Simulation summary

Formula  Symmetry  System  Functional  Remark  Result
hafnon (HfSiO4)  -  fluorine–yttrium defect pair (F_O–Y_Hf), charge +1, spin 1/2, about Cs symmetry, nucleus: F with 1 Si at 1.66 Å, 1 Y at 2.30 Å and 1 Hf at 2.51 Å, part of the defect, 4.33 Å from the atom with the most spin  PBEsol on HSE06 geometries  in a test radical the isotropic part was over 25% off the all-electron value  a_iso(¹⁹F) -0.80 MHz; ¹⁹F axial hyperfine parameter (A∥ − a_iso)/2 0.41 MHz
monoclinic ZrO2  P21/c  fluorine–hafnium defect pair (F_O–Hf_Zr), charge 0, spin 1/2, on the O site with 3 Zr at a mean 2.09 Å, about C1 symmetry, nucleus: F with 1 Hf at 2.12 Å and 2 Zr at 2.23 to 2.29 Å, part of the defect, 2.23 Å from the atom with the most spin  r2SCAN on HSE06 geometries  in a test radical the isotropic part was over 25% off the all-electron value  a_iso(¹⁹F) 33.2 MHz; ¹⁹F axial hyperfine parameter (A∥ − a_iso)/2 20.6 MHz
alpha-quartz GeO2  -  fluorine–fluorine defect pair (F_O–F_O), charge +1, spin 1/2, about C1 symmetry, nucleus: F with 1 Ge at 1.72 Å, part of the defect, 3.2 Å from the atom with the most spin  HSE06  this charge is never the stable one; in a test radical the isotropic part was over 25% off the all-electron value  a_iso(¹⁹F) 4.35 MHz; ¹⁹F axial hyperfine parameter (A∥ − a_iso)/2 1.56 MHz
α-Al2O3  -  fluorine–lanthanum defect pair (F_O–La_Al), charge 0, spin 1/2, about C1 symmetry, nucleus: F with 1 Al at 1.75 Å and 1 La at 2.22 Å, part of the defect, 2.72 Å from the atom with the most spin  r2SCAN on HSE06 geometries  this charge is never the stable one; in a test radical the isotropic part was over 25% off the all-electron value  a_iso(¹⁹F) 572 MHz; ¹⁹F axial hyperfine parameter (A∥ − a_iso)/2 107 MHz
cubic In2O3  -  molybdenum–fluorine defect pair (Mo_In–F_i), charge 0, spin 1, on the In site with 6 O at a mean 2.19 Å, about C1 symmetry, nucleus: F with 1 Mo at 2.07 Å, 2 In at 2.23 to 2.31 Å and 2 O at 2.33 to 2.37 Å, part of the defect, 2.07 Å from the atom with the most spin  DD-PBE0 on HSE06 geometries  -  a_iso(¹⁹F) 5.20 MHz; ¹⁹F axial hyperfine parameter (A∥ − a_iso)/2 12.6 MHz; net spin within the atom's Voronoi cell 0.028 electrons
wurtzite GaN  P63mc  fluorine–manganese defect pair (F_N–Mn_Ga), charge +2, spin 2, about Cs symmetry, nucleus: F with 3 Ga at 2.17 to 2.22 Å and 1 Mn at 2.29 Å, part of the defect, 2.29 Å from the atom with the most spin  HSE06  in a test radical the isotropic part was over 25% off the all-electron value  a_iso(¹⁹F) 72.9 MHz; ¹⁹F axial hyperfine parameter (A∥ − a_iso)/2 13.8 MHz